DFT results

formula & symmetry & system & method & remark & me* [m₀] \\
\hline
Pb₂SrCs₃Cl₉ & P3̄m1 & - & PBEsol & - & 0.47 \\
Zn₂KRbF₆ & Fm3̄m & - & PW91 & - & 0.43 \\
BaPbTiSnO6 & Pm & - & PBE & - & 0.53 \\
Li2LuBiS4 & C2/m & - & PBEsol & - & 0.36 \\
Al3SbAs2 & Cmc21 & - & PBE & doubtful & 0.17 \\
PdPt3S4 & Fmmm & - & r2SCAN & - & 0.80 \\
In₄Sc₂O₉ & Cm & - & PBE & - & 0.26 \\
Cd₆SeS₅ & Cm & - & optB88-vdW & - & 0.10 \\
Zn₃MgGe₄O₁₂ & C2 & - & PBEsol & - & 0.29 \\
NaKCl2 & Cmcm & - & LDA & - & 0.43 \\
Zr3S4Se2 & C2/m & sheet, 2 layers & LDA & doubtful & 0.41 \\
Hf₂S₃Se & Cm & 2D sheet, layer count 2 & LDA & - & 0.38 \\
Cd₃Zn₃Mg₂O₈ & Pm & - & mBJ & - & 0.35 \\
WTeSe & C2/m & - & rev-vdW-DF2 & doubtful & 0.56 \\
ZnGe2O5 & Cmcm & - & PBE & - & 0.22 \\
La₄S₃OTe₂ & C222 & - & PBEsol & doubtful & 0.47 \\
CdI2-type platinic oxide & - & 2D sheet, layer count 3 & LDA (VWN) & - & 0.96 \\
BiSbSeTe₂ & R3m & 2D sheet, layer count 2 & r2SCAN & - & 0.10 \\
SnGe2SeTe2 & P3m1 & - & GLLB-SC & - & 0.27 \\
Li₅NaCl₄Br₂ & C2/m & - & PBEsol & - & 0.41 \\
BiSb₃S₄Br₄ & Pm & - & PBE+D3(BJ) & - & 0.39 \\
LaGaTe3 & P3m1 & - & r2SCAN & - & 0.44 \\
GaCuPCl & R3m & - & PBE & - & 0.17 \\
PtZrS₂Se₂ & Pm & - & r²SCAN+D3(BJ) & doubtful & 0.54 \\